PBEsol predicts that a neutral V-on-W antisite in V3W (P4/mmm) (32-atom cell) has a density of states within about 0.4 eV of the Fermi level of 1.351 states/eV per atom. HSE06 predicts that Cd substituting for Bi in MgCu4Bi (F-43m) (1 in 4) has a density of states within about 0.4 eV of the Fermi level of 0.177 states/eV per atom. PBEsol predicts that a neutral Pt-on-Ta antisite (next to 6 Pt, 2 Rh and 4 Ta) in Ta6RhPt5 (Immm) (36-atom cell) has a density of states within about 0.4 eV of the Fermi level of 0.602 states/eV per atom. r2SCAN+SOC predicts that a neutral Y monovacancy in YScAsSe (R3m) (cell size N_atoms = 52) has a density of states within about 0.4 eV of the Fermi level of 0.406 states/eV per atom. MS-PBEl predicts that a neutral Te monovacancy (site 1 of 4) in Ti₂WMoTe₈ (P-6m2) (cell size N_atoms = 48) has a density of states within about 0.4 eV of the Fermi level of 0.292 states/eV per atom. HSE06 predicts that a F-for-O substitution in MgLa₂YO (P4/mmm) (1-in-6 replacement) has a density of states within about 0.4 eV of the Fermi level of 0.695 states/eV per atom. r2SCAN gives a neutral Bi vacancy in Ti3Bi (Pm-3n) (32-atom cell) a density of states within about 0.4 eV of the Fermi level of 1.509 states/eV per atom. LDA predicts that AlB2-type TaB₂ has a density of states within about 0.4 eV of the Fermi level of 0.313 states/eV per atom. OFR2 predicts that Rh₅Sn₇ (I4mm) has a density of states within about 0.4 eV of the Fermi level of 0.426 states/eV per atom. HSE06 predicts that a neutral Sc-on-Ir antisite in Sc3Ir2NiSn3 (P31m) (27-atom cell) has a density of states within about 0.4 eV of the Fermi level of 0.260 states/eV per atom. HSE06 predicts that a neutral N vacancy (next to 3 Hf and 3 Zr) in HfZrMoN3 (P-6m2) (48-atom cell) has a density of states within about 0.4 eV of the Fermi level of 0.403 states/eV per atom. PBEsol predicts that Zr12O3N (P312) has a density of states within about 0.4 eV of the Fermi level of 0.646 states/eV per atom and an energy of mixing from Zr3O and Zr3N in the P-31c structure of -0.638 meV/atom. LDA gives Fe2Mn (P-3m1) a density of states within about 0.4 eV of the Fermi level of 1.464 states/eV per atom, a spin polarisation near the Fermi level of 24.95 % and a largest spin moment on one atom of 1.874 μB. HSE06 gives the neutral H interstitial in SrAg₂Zn (R3m) (cell size N_atoms = 32) a density of states within about 0.4 eV of the Fermi level of 0.362 states/eV per atom. HSE06 predicts that Zr substituting for Ti in TiCuSn4 (P4/mcc) (1 in 4) has a density of states within about 0.4 eV of the Fermi level of 0.509 states/eV per atom. PBEsol predicts that ScPdGa (P-6m2) has a density of states within about 0.4 eV of the Fermi level of 0.655 states/eV per atom.